When Ti₅N₂ [No. 15] is calculated with r2SCAN+rVV10, the formation enthalpy is -1.26 eV/atom. We ran DFT-r2SCAN on MnCoGe [No. 62] and found that its elastic shear modulus is 64 GPa and its elastic modulus (E) is 169 GPa. We ran DFT-r2SCAN on Sc7Hg2Te2 [Imm2] and found that its formation enthalpy is -0.70 eV/atom. When La₄SiO₂ [No. 63] is calculated with r2SCAN+rVV10 (remark: the magnetic order is undecided), the largest atom-resolved magnetic moment is 0.08 μ_B, the μ_0M is 0.06 T and the absolute spin polarisation at the Fermi level is 13 %.